First-principles data

[rev-vdW-DF2] MoF5/Mo(110) (remark: this method missed its lab check on binding energies; some starts fell apart, so it may be short-lived): harmonic ΔG_ads at 200 °C, 10 Pa = -2.54 eV, harmonic ΔG_ads at 300 °C, 10 Pa = -2.25 eV, harmonic ΔG_ads at 400 °C, 10 Pa = -1.96 eV